DFT results

ordered Ba2SiSe1.5S2.5 [P1]
functional: HSE06
remark: doubtful: it includes the strain energy of another functional's geometry
ΔE_mix vs. P21/m Ba2SiSe4 and P21/m Ba2SiS4: 19.95 meV/atom